First-principles data

* am-InGaZnO4, Ga atom (bonded to 5 O; to 4 O without the defect; 3.37 Å from the defect) at interstitial H (charge -1; as a hydroxyl; nearest metals Zn at 2.4 Å, Zn at 2.4 Å, Zn at 2.5 Å, In at 2.7 Å and Ga at 2.8 Å): HSE06 on r2SCAN geometries (remark: such values missed their lab check; a learned potential made the glass; metals trap two of the electrons, and in HSE06 such forms are almost never as stable as charge +1; includes a lasting rearrangement of the glass) quadrupole coupling C_Q of ⁷¹Ga 21.7 MHz
* α-cristobalite SiO2 (101) with silanol number αOH = 4.9 nm⁻² (single silanols), O atom (in H5HfO3Si; bonded to H and Hf; accepting an H bond from O; one of 2 alike) of the adsorbed product of the step Hf-O-H* + SiH3(NiPr2) → Hf-O-SiH3* + HNiPr2 (earlier: HfCl4 binds at O-H and loses Cl as HCl, then H2O replaces the grafted group's Cl with OH, releasing HCl (three times)), coverage = 0.61/nm2: r2SCAN ΔSCF on r2SCAN+rVV10 geometries (remark: not checked against measurements; the product may have lower forms) core-level O 1s binding-energy shift (relative to O bonded to 2 H in gaseous H2O) -2.21 eV, initial-state part of the O 1s shift (relative to O bonded to 2 H in gaseous H2O) 0.34 eV, final-state (screening) part of the O 1s shift (relative to O bonded to 2 H in gaseous H2O) -2.55 eV
* H-terminated Si(111) (one H per surface Si atom), etch step (*Si)GeI3 → *SiI + GeI2(g) (GeI2 leaving), supercell cross-section 1.15 nm²: transition-state theory on r2SCAN+rVV10 (remark: this method missed its lab check on barriers) log10 of the rate constant of crossing the barrier in s⁻¹ (25 °C) -3.9, log10 of the rate constant of crossing the barrier in s⁻¹ (250 °C) 3.3, log10 of the rate constant of crossing the barrier in s⁻¹ (600 °C) 7.1
* deposition of solid Ru from Ru(CH2CHCHCH2)(CO)3 vapor and 3/4 equiv of gaseous CH3CH2OH with 1/4 CH2CHCHCH2, 3/4 CH3CHO and 3 CH2CO as gas-phase byproducts: r2SCAN+rVV10//rev-vdW-DF2 (remark: this method missed its lab check, putting depositions too far uphill) electronic reaction energy 3.45 eV, reaction free energy with each gas at 1 bar (200 °C) 1.39 eV, reaction free energy with each gas at 1 bar (300 °C) 1.01 eV, reaction free energy with each gas at 1 bar (400 °C) 0.65 eV